Computed values

Within PET-MAD-S 1.6 (machine-learned potential), YInGa2N4 (R3m) is found to have a volume of 11.4 Å³ per atom.
Within DFT (LDA), CdHg6Se3Te4 (No. 160) is found to have a volume of 31.3 Å³ per atom.
Sr3InCrO6 (R-3c) was studied in PBE+U, where its volume equals 14.3 Å³ per atom.
Within DFT-PBE, ordered Hf1.5Zr0.5TaN3 (No. 5) (-1.2% [001] uniaxial strain) is found to have a volume of 11.3 Å³ per atom.
ordered GaTe0.5Se0.25S0.25 (No. 156) (-0.8% [11-20] uniaxial strain) was studied in PBE+D3(BJ), where its volume equals 26.4 Å³ per atom.
AlTa3 (R-3m) was studied in MACE-MPA-0 (machine-learned potential), where its volume equals 17.4 Å³ per atom.
ZrMn4Al8 (No. 139) (at 8 gigapascals) was studied in vdW-DF-cx, where its volume equals 13.4 Å³ per atom.
GaBSb2 (R3m) was studied in r²SCAN+D3(BJ), where its volume equals 23.0 Å³ per atom.